Calculated properties

Crystal & Symmetry & Case & Method & Remark & Result \\
\hline
OH-terminated α-cristobalite SiO$_{2}$(101) with 4.9 single Si-OH groups per nm² & - & band of the umbrella of CH3 bonded to N (mixed with the antisymmetric deformation of CH3 bonded to N; 6 modes per cell) at the reacting site after the step Hf-O-H* + Hf(NMe2)4 → Hf-O-Hf(NMe2)3* + HNMe2 (earlier: HfCl4 binds at O-H and loses Cl as HCl, then H2O replaces the grafted group's Cl with OH, releasing HCl (three times)), 1.6 nm² cell & r2SCAN+rVV10 & not checked against measurements; the product may have lower forms & infrared intensity (per cell, field normal to the surface) 10 km/mol \\
amorphous 5:1:6 indium-gallium-zinc oxide & - & O atom (of a hydroxyl; neighbours Zn at 2.01 Å (which has 4 O), Zn at 2.08 Å (4 O), Zn at 2.14 Å (5 O); H at 0.974 Å; 0.97 Å from the defect) at interstitial H (charge +1; as a hydroxyl; nearest metals Zn at 2.5 Å, Zn at 2.5 Å, Zn at 2.5 Å, Zn at 2.6 Å and Zn at 2.8 Å) & LAK on r2SCAN geometries & such values missed their lab check; a learned potential made the glass; includes a lasting rearrangement of the glass & quadrupole coupling C_Q of ¹⁷O -5.82 MHz; field-gradient asymmetry η 0.16 \\
gas-phase abstraction Ir(cod)Cp + H → Ir(cyclo[CH2CH2CHCHCH2CHCHCH])Cp + H2 & - & cod: 1,5-cyclooctadiene & PW6B95-D3(BJ)//ωB97X-D3(BJ) & the same calculation in ωB97M-V missed its lab check on activation energies & activation enthalpy at 298 K (from separated reactants, doublet path) 4.6 kJ/mol \\
a-InGaO (In:Ga = 1:1) & - & Ga atom (bonded to 5 O at 1.85 to 2.20 Å), defect-free, quenched sample 6 & HSE06 on r2SCAN geometries & such values missed their lab check; a learned potential made the glass & quadrupole coupling C_Q of ⁷¹Ga 22.8 MHz \\
gas-phase dissociation SiEt3Cl → SiEt2Cl + C2H5 & - & - & CCSD(T)//ωB97X-D3(BJ) & not checked against measurements & bond dissociation energy at 0 K 3.82 eV \\
orthorhombic TiSi & Pnma, No. 62 & Fe in solid solution, rich limits set by the pure elements or spontaneous vacancies, ignoring other compounds & PBEsol on r2SCAN geometries & the same calculation in r2SCAN missed its lab check & equilibrium activation energy of diffusion by Ti vacancies, from its most stable site (Ti-rich) 8.57 eV; equilibrium activation energy of diffusion by Ti vacancies, from its most stable site (Si-rich) 4.61 eV \\
a-InGaO (In:Ga = 2:1) & - & Ga atom (bonded to 5 O; 3.91 Å from the defect) at an O vacancy (charge +2; the missing O was bonded to 3 In and 1 Ga; nearest metals Ga at 1.8 Å, In at 2.1 Å, In at 2.1 Å, In at 2.6 Å and Ga at 3.8 Å) & HSE06 on r2SCAN geometries & such values missed their lab check; a learned potential made the glass; includes a lasting rearrangement of the glass & quadrupole coupling C_Q of ⁷¹Ga 8.1 MHz \\
cubic C & Fd$\bar{3}$m, No. 227 & $\mathrm{Vac_{C}}$–$\mathrm{B_{C}}$, net spin 0 μB at charge +1 and 1 μB at charge 0 & DFT (r2SCAN) & this method missed its lab check & transition level above valence band (+1/0) 0.47 eV; transition level below conduction band (+1/0) 3.89 eV \\
B4 ZnO & - & $\mathrm{Ga_{Zn}}$–$\mathrm{Ag_{Zn}}$, charge +1, spin 1/2, about C1 symmetry & PBEsol on HSE06 geometries & - & net spin on all the Ag atoms 0.34 electrons; net spin on all the Ga atoms 0.00 electrons; net spin on all the O atoms 0.58 electrons; net spin on all the Zn atoms 0.08 electrons \\
interstitial hydrogen near the interfaces of a Hf$_{0.5}$Zr$_{0.5}$O$_{2}$/SiO$_{2}$ bilayer dielectric on Si(001) & - & 0.7 Å into the amorphous SiO2 from interface 2, the first interface of SiO2 with Hf0.5Zr0.5O2, bonded to 1 O at charge +1, bonded to 1 Hf + 1 Zr at charge -1 & TASK & one site in one model; the H stays a proton, with its electrons on the stack's own atoms; its depth differs with its charge; the same calculation in HSE06 missed its lab check & effective correlation energy U (charge 0) -2.76 eV \\
uncoated NiAl(110) substrate & - & ordered monolayer of the sulfonic acid C18H38O3S (R-SO3H → RSO3* + ½ H2, R = octadecyl), 3.46 molecules per nm², 2 per cell & optB88-vdW on rev-vdW-DF2 geometries & not checked against measurements & reaction energy per molecule (from the uncoated surface and the gas, negative if favourable) -4.06 eV \\
clean Si(100)-p(2×2) with buckled dimers & - & surface Si atom (bonded to 3 Si, and to Ti of the adsorbate; 0.2 Å below the adsorbate-free surface's top heavy atom) beside the adsorbed product of the step Ti(NMe2)4 → Ti(NMe2)3* + NMe2*, coverage 0.85 per nm² & r2SCAN on r2SCAN+rVV10 geometries & the product may have lower forms & Bader charge of Si (ground state) -0.22 e; Bader charge of Si (with the core hole, counting its charge) -1.38 e \\